Computed values

| Compound | Space group | Functional | Remark | Result |
|---|---|---|---|---|
| zircon erbium vanadate | - | r2SCAN meta-GGA | - | nearest-neighbour V–O distance 1.71 Å; nearest-neighbour Er–O distance 2.27 Å |
| Ag₂Zn₅Ga₅ | #12 | r2SCAN meta-GGA | - | CIELAB lightness L* 93; color coordinate a* 0.00; yellowness (b*) -1; C* 1 |
| LaAg4Si2 | Cmmm | r2SCAN meta-GGA | - | mean atomic volume 19.1 A^3/atom |
| Y₂CuSn₆ | #65 | r2SCAN meta-GGA | - | mean Bader charge on yttrium atoms 1.55 e; mean Bader charge on copper atoms -0.35 e; mean Bader charge on tin atoms -0.46 e |
| Zr3Cu4Si6 | I4/mmm | r2SCAN meta-GGA | - | ratio of absorption cross-section to particle volume for a small sphere suspended in water at wavelengths of 400 to 700 nm 13 μm²/μm³; ratio of absorption cross-section to particle volume for a small sphere suspended in water at wavelengths of 700 to 1350 nm 4.4 μm²/μm³ |
| LiCrVO₄ | #74 | r2SCAN+U | - | distance to the convex hull 23 meV atom⁻¹; mass density 4.10 g/cm³ |
| Sc3CoRu2Sn3 | P-62m | r2SCAN meta-GGA | metallic, and in good metals electrons carry most of the heat | bulk/shear modulus ratio 2.44; longitudinal wave velocity 5.09 km/s; shear wave velocity 2.62 km/s; Debye-averaged speed of sound 2.93 km/s; Debye temp. 333 K; minimum lattice thermal conductivity 0.83 W/(m K) |
| Sc₃Nb₂C₄ | #12 | r2SCAN meta-GGA | - | ε2^inter(0.5 eV) 50; ε2^inter(0.75 eV) 25; ε2^inter(1 eV) 15; ε2^inter(1.25 eV) 14; ε2^inter(1.5 eV) 14; ε2^inter(2 eV) 16 |